Calculated properties

Within r2SCAN+rVV10 shifted to the HSE06 gap, Np$_3$O$_8$F$_2$ (P$\bar{1}$) is found to have a long-wavelength refractive index of 1.97, an ε$_∞$ of 3.88, an index of refraction at 589 nm of 2.02, a Δn(λ → ∞) of 0.408, a birefringence at 589 nm of 0.461 and an Abbe value of 24.
Within r2SCAN shifted to the HSE06 gap, CuSc$_2$SbO$_6$ (R3) is found to have a long-wavelength refractive index of 2.05, an ε$_∞$ of 4.18, an index of refraction at 589 nm of 2.12, a Δn(λ → ∞) of 0.059, a birefringence at 589 nm of 0.075 and a direct absorption onset at α = 1 μm⁻¹ of 2.88 eV.
Within r2SCAN shifted to the HSE06 gap, Tb$_3$FeGaS$_7$ (P6$_3$) is found to have a long-wavelength refractive index of 2.43, an ε$_∞$ of 5.89, an index of refraction at 589 nm of 2.53, a Δn(λ → ∞) of 0.051, a birefringence at 589 nm of 0.071 and a direct absorption onset at α = 1 μm⁻¹ of 2.86 eV.
K$_3$Pr$_2$AcO$_6$ (C2/m) was studied in r2SCAN shifted to the HSE06 gap, where its long-wavelength refractive index equals 1.84, its ε$_∞$ equals 3.38, its index of refraction at 589 nm equals 1.87, its Δn(λ → ∞) equals 0.088, its birefringence at 589 nm equals 0.096 and its Abbe value equals 36.
Cs$_2$NaRuOF$_5$ (I4mm) was studied in r2SCAN shifted to the HSE06 gap, where its long-wavelength refractive index equals 1.65, its ε$_∞$ equals 2.71, its index of refraction at 589 nm equals 1.67, its Δn(λ → ∞) equals 0.145, its birefringence at 589 nm equals 0.164 and its Abbe value equals 41.
InTe (C2/m) was studied in r2SCAN+rVV10 shifted to the HSE06 gap, where its long-wavelength refractive index equals 3.06, its ε$_∞$ equals 9.39, its index of refraction at 589 nm equals 3.66, its Δn(λ → ∞) equals 0.129, its birefringence at 589 nm equals 0.275 and its direct absorption onset at α = 1 μm⁻¹ equals 1.56 eV.
Within r2SCAN+rVV10 shifted to the HSE06 gap, K2HfSe3 (C2/m) is found to have a long-wavelength refractive index of 2.38, an ε$_∞$ of 5.64, an index of refraction at 589 nm of 2.59, a Δn(λ → ∞) of 0.113, a birefringence at 589 nm of 0.184 and an Abbe value of 7.4.
Ba$_8$Sb$_4$OF$_2$ (I4/mmm) was studied in r2SCAN+rVV10 shifted to the HSE06 gap, where its long-wavelength refractive index equals 2.68, its ε$_∞$ equals 7.20, its index of refraction at 589 nm equals 3.10, its Δn(λ → ∞) equals 0.079, its birefringence at 589 nm equals 0.052 and its direct absorption onset at α = 1 μm⁻¹ equals 1.40 eV.